First-principles data

Mg2ScAg (P4/mmm) by PBEsol → volume 20 Å³/atom
BaPdSn2 (R-3m) by GAM → volume 31 Å³/atom
Ti2Os (P-3m1) by SCAN → magnetic moment 0.4 μB/atom
SrLaCu2As2 (P-3m1) by vdW-DF3-opt2 → density of states within about 0.2 eV of the Fermi level 0.341 states/eV per atom
SnHgNa2SeS3 (P1, no. 1) by PBEsol → formation energy -0.7 eV/atom
AuCa4 (Pm-3m, no. 221) by r2SCAN → lowest optical phonon at the zone centre (negative if imaginary) 47.64 cm⁻¹
L11 AgPd by HSE06 → volume 16 Å³/atom
V2MgS6 (C2/m, no. 12), (001) plane strained biaxially by +1.5% by r2SCAN → longest distance from S to its first shell of neighbours 2.746 Å, strain normal to the (001) plane -1.164 %